Computed values

DFT-r2SCAN run on SrLaY2S4 in #10 finished: interband ε2 (3 eV) = 0.77, interband ε2 (5 eV) = 3.6
DFT-r2SCAN run on SrGaGe in #156 finished: interband ε2 (0.5 eV) = 1.9, interband ε2 (0.75 eV) = 4.9, interband ε2 (1 eV) = 6.6, interband ε2 (1.25 eV) = 7.3, interband ε2 (1.5 eV) = 7.1, interband ε2 (2 eV) = 14
DFT-r2SCAN run on Ta3SiC2 in P63/mmc finished: interband ε2 (3 eV) = 12, interband ε2 (5 eV) = 10
DFT-r2SCAN run on Sr2Ag4ZnGa3 in P-4m2 finished: interband ε2 (3 eV) = 4.1, interband ε2 (5 eV) = 4.3
DFT-r2SCAN run on Sr2NbO4 in I4/mmm finished: interband ε2 (0.5 eV) = 0.99, interband ε2 (0.75 eV) = 8.0, interband ε2 (1 eV) = 0.43, interband ε2 (1.25 eV) = 0.19, interband ε2 (1.5 eV) = 0.12, interband ε2 (2 eV) = 0.49
r2SCAN+rVV10 run on CaLa2BiN in #123 finished: interband ε2 (3 eV) = 8.4, interband ε2 (5 eV) = 8.6
DFT-r2SCAN run on Y4Cu3Zn in #47 finished: interband ε2 (3 eV) = 7.5, interband ε2 (5 eV) = 7.4
r2SCAN+rVV10 run on Sr4Ga2Bi5 in #10 finished: interband ε2 (0.5 eV) = 52, interband ε2 (0.75 eV) = 38, interband ε2 (1 eV) = 20, interband ε2 (1.25 eV) = 15, interband ε2 (1.5 eV) = 16, interband ε2 (2 eV) = 14